Simulation summary

| formula | theory | zero-point correction to the energy relative to the free gas (at the transition state for passing through) [eV] |
|---|---|---|
| HF/porous graphene (one molecule, free-standing sheet, fused two-ring C10 unit removed, 8 rim atoms with one H each) | r2SCAN+rVV10 | 0.023 |